{"compound": "hexagonal MnTe", "space_group": "P63/mmc, No. 194", "system": "+6.75% shear strain between [11-20] and [0001]", "method": "PET-OMat-S (machine-learned potential)", "remark": "doubtful: it relaxed to a cell whose proportions differ from the given one's by over 8%", "elastic strain energy [meV atom⁻¹]": 7.449, "shear stress σ_s [GPa]": 1.512}
{"compound": "tetragonal Th2SbN2", "space_group": "I4/mmm, No. 139", "system": "-2% biaxial strain in the (001) plane", "method": "CHGNet 0.3.0 (machine-learned potential)", "elastic strain energy [meV atom⁻¹]": 7.475, "average in-plane stress (tensile positive) [GPa]": -2.559}